* In₈Sb₂AsP₃ (Pm): PET-MAD-S 1.6 (machine-learned potential) V/N 24.4 Å³ per atom
* HZn₂PSe₅ (P1̄): SevenNet-0 (machine-learned potential) (remark: doubtful: it relaxed to a cell whose proportions differ from the given one's by over 8%) lowest Γ-point phonon frequency excluding acoustic modes (imaginary reported as negative) 26.46 1/cm